Calculated properties

WC gives WAl3 (space group P4/mmm) (remark: doubtful) an average DOS within approximately ±0.2 eV of the Fermi level of 0.493 states/eV per atom and a Fermi-surface average of vF of 5.924 10⁵ m/s.